Calculated properties

formula & space group & system & functional & remark & result \\
\hline
MnCo$_{3}$ & P$\bar{6}$m2 & using the WCo$_{3}$ cell parameters & rVV10 & - & element-resolved orbital moment for the most magnetic element 0.004 μB \\
MnPt$_{2}$Sb & I4/mmm & using the MnRh$_{2}$Sb cell parameters & PBEsol & - & element-resolved orbital moment for the most magnetic element -0.009 μB \\
TiRhCoCu & Pmmm & - & PBEsol & - & element-resolved orbital moment for the most magnetic element 0.058 μB \\
VMnIrRh & Pmmm & +3% biaxial strain parallel to (001) & PBEsol & doubtful & element-resolved orbital moment for the most magnetic element 0.033 μB; energy difference ΔE with respect to the unstrained lattice 28.03 meV/atom; direction-averaged in-plane stress σ$_{ip}$ (positive for tension) 10.74 GPa \\
Fe$_{2}$Co & P$\bar{3}$m1 & +2.4% (0001) biaxial strain, out-of-plane dimension fixed & PBEsol & - & element-resolved orbital moment for the most magnetic element 0.058 μB; energy difference ΔE with respect to the unstrained lattice 18.50 meV/atom; direction-averaged in-plane stress σ$_{ip}$ (positive for tension) 11.02 GPa \\
B2 CoFe & Pm-3m & +1.6% uniaxial strain along [001] & rVV10 & - & element-resolved orbital moment for the most magnetic element 0.060 μB; energy difference ΔE with respect to the unstrained lattice 1.335 meV/atom; tension-positive uniaxial stress 2.280 GPa \\
Fe$_{6}$Co & R$\bar{3}$m & - & rVV10 & - & element-resolved orbital moment for the most magnetic element 0.049 μB; Poisson's ratio (Voigt–Reuss–Hill average) 0.293; polycrystalline longitudinal sound velocity 6.135 km/s; transverse sound velocity v$_{t}$ of the polycrystalline aggregate 3.322 km/s; Debye temperature from elastic constants 487.6 K \\
YFeC$_{2}$ & P4/nmm & using the LuFeC$_{2}$ cell parameters & r2SCAN & doubtful & element-resolved orbital moment for the most magnetic element 0.042 μB \\
Mn$_{3}$Ge & Pm$\bar{3}$m & +1.5% axial strain in the [001] direction & PBEsol & - & element-resolved orbital moment for the most magnetic element 0.012 μB; energy difference ΔE with respect to the unstrained lattice 0.529 meV/atom; tension-positive uniaxial stress 1.194 GPa \\
L21 TaCo$_{2}$Al & - & +1% biaxial strain parallel to (110) & PBEsol & - & element-resolved orbital moment for the most magnetic element 0.054 μB; energy difference ΔE with respect to the unstrained lattice 3.025 meV/atom; direction-averaged in-plane stress σ$_{ip}$ (positive for tension) 3.944 GPa \\
MnFeCoNi & I$\bar{4}$m2 & P = 6 GPa & LDA & - & element-resolved orbital moment for the most magnetic element 0.038 μB \\
CoCu2 & P-3m1 & -3% biaxial strain in the (0001) plane & PBEsol & - & element-resolved orbital moment for the most magnetic element 0.053 μB; energy difference ΔE with respect to the unstrained lattice 27.90 meV/atom; direction-averaged in-plane stress σ$_{ip}$ (positive for tension) -14.30 GPa \\
Ni$_{2}$MnGa & I4/mmm & P = 15 GPa & LDA & - & element-resolved orbital moment for the most magnetic element 0.038 μB \\
FeNi$_{3}$ & I4/mmm & using the FePd$_{3}$ cell parameters & LDA & - & element-resolved orbital moment for the most magnetic element 0.090 μB \\
FeCoPt & P6$_{3}$/mmc & - & PBEsol & - & element-resolved orbital moment for the most magnetic element 0.057 μB; Poisson's ratio (Voigt–Reuss–Hill average) 0.304; polycrystalline longitudinal sound velocity 5.284 km/s; transverse sound velocity v$_{t}$ of the polycrystalline aggregate 2.802 km/s; Debye temperature from elastic constants 402.2 K \\
Pt$_{2}$FeCo & Imm2 & - & PBEsol & - & element-resolved orbital moment for the most magnetic element 0.032 μB \\
Fe2Sb3 & R-3c & -1.5% biaxial strain in the (0001) plane & rVV10 & doubtful & element-resolved orbital moment for the most magnetic element 0.046 μB; energy difference ΔE with respect to the unstrained lattice 3.702 meV/atom; direction-averaged in-plane stress σ$_{ip}$ (positive for tension) -1.976 GPa \\
MnRhNiAl & Pmmm & using the MnRhNiGa cell parameters & PBEsol & - & element-resolved orbital moment for the most magnetic element 0.016 μB \\
Ti$_{2}$CrIr$_{2}$NiAl$_{2}$ & P$\bar{4}$m2 & - & LDA & - & element-resolved orbital moment for the most magnetic element 0.031 μB; Poisson's ratio (Voigt–Reuss–Hill average) 0.319; polycrystalline longitudinal sound velocity 5.830 km/s; transverse sound velocity v$_{t}$ of the polycrystalline aggregate 3.007 km/s; Debye temperature from elastic constants 425.5 K \\
Co3Pd2Ge3 & P3m1 & - & r²SCAN+rVV10 & doubtful & element-resolved orbital moment for the most magnetic element 0.072 μB \\
Y2Co5Sb2 & P4/mmm & - & PBEsol & - & element-resolved orbital moment for the most magnetic element 0.061 μB; Poisson's ratio (Voigt–Reuss–Hill average) 0.388; polycrystalline longitudinal sound velocity 4.427 km/s; transverse sound velocity v$_{t}$ of the polycrystalline aggregate 1.896 km/s; Debye temperature from elastic constants 250.0 K \\
CoPt3 & Pm-3m & -1% uniaxial strain along [001] & PBEsol & - & element-resolved orbital moment for the most magnetic element 0.058 μB; energy difference ΔE with respect to the unstrained lattice 0.986 meV/atom; tension-positive uniaxial stress -2.233 GPa \\
MnAgCuAl & F$\bar{4}$3m & - & PBEsol & - & element-resolved orbital moment for the most magnetic element 0.002 μB \\
MnCo3Pt2Ni2 & P-4m2 & - & LDA & - & element-resolved orbital moment for the most magnetic element 0.057 μB; Poisson's ratio (Voigt–Reuss–Hill average) 0.276; polycrystalline longitudinal sound velocity 5.277 km/s; transverse sound velocity v$_{t}$ of the polycrystalline aggregate 2.936 km/s; Debye temperature from elastic constants 431.6 K \\
TiMnPt2 & P4/mmm & on the lattice of ZrMnPt2 & PBEsol & doubtful & element-resolved orbital moment for the most magnetic element 0.043 μB \\
MoRuCoAl & Pmmm & - & r2SCAN & - & element-resolved orbital moment for the most magnetic element 0.060 μB; Poisson's ratio (Voigt–Reuss–Hill average) 0.302; polycrystalline longitudinal sound velocity 6.518 km/s; transverse sound velocity v$_{t}$ of the polycrystalline aggregate 3.474 km/s; Debye temperature from elastic constants 485.0 K \\
MnRhNiGa & Pmmm & - & r2SCAN & - & element-resolved orbital moment for the most magnetic element 0.008 μB; Poisson's ratio (Voigt–Reuss–Hill average) 0.345; polycrystalline longitudinal sound velocity 5.329 km/s; transverse sound velocity v$_{t}$ of the polycrystalline aggregate 2.594 km/s; Debye temperature from elastic constants 368.8 K \\
D03 Fe$_{3}$Al & - & +1.5% axial strain in the [110] direction & PBEsol & - & element-resolved orbital moment for the most magnetic element 0.055 μB; energy difference ΔE with respect to the unstrained lattice 1.387 meV/atom; tension-positive uniaxial stress 3.036 GPa \\
Co2B & I4/mcm & +2.4% biaxial strain in the (001) plane, other dimensions held & r2SCAN & doubtful & element-resolved orbital moment for the most magnetic element 0.040 μB; energy difference ΔE with respect to the unstrained lattice 19.58 meV/atom; direction-averaged in-plane stress σ$_{ip}$ (positive for tension) 14.09 GPa \\
FeCu$_{2}$Ga & P4/mmm & using the FeNi$_{2}$Ga cell parameters & r2SCAN & doubtful & element-resolved orbital moment for the most magnetic element 0.040 μB \\
MnFe$_{2}$Ga & P4/mmm & - & PBEsol & - & element-resolved orbital moment for the most magnetic element 0.014 μB \\
MnFe2Pt & I-4m2 & on the lattice of MoFe2Pt & LDA & doubtful & element-resolved orbital moment for the most magnetic element 0.088 μB \\